r2SCAN+rVV10 gives the 180° domain wall parallel to (10-10) in AlN (wurtzite, P6_3mc) (IDB* zigzag inversion domain boundary, -2% biaxial strain perpendicular to the c axis) a ⟨d(Al)⟩ in the domain interior of 1.870 angstrom, an average length of the bonds formed by Al at the domain boundary of 1.861 angstrom and a mean Al bond length at the transition state for domain-wall motion of 1.854 angstrom.
r2SCAN+rVV10 gives the α-PbO2-type polymorph of TiO2 with 2 substitutional Al (Ti site) and 1 O vacancy per 8 TiO2 units (lowest-energy config. found, stress σ = 0, s.g. P1) (remark: not checked against measurements; a lower form of the α-PbO2-type cell exists; the α-PbO2-type cell's phonons weren't tested) a mean bond distance around Al of 1.839 angstrom, an effective coordination number (ECoN) of Al of 4.9, a mean bond distance around Ti of 1.927 angstrom and an effective coordination number (ECoN) of Ti of 5.3.
r2SCAN+rVV10 gives the 180° domain wall on (31-40) in wurtzite AlP (an IDB* with a kink every 3½ cells, whose step moves those kinks, at +3% biaxial strain across the polar axis) a ⟨d(Al)⟩ in the domain interior of 2.406 angstrom, an average length of the bonds formed by Al at the domain boundary of 2.402 angstrom and a mean Al bond length at the transition state for domain-wall motion of 2.399 angstrom.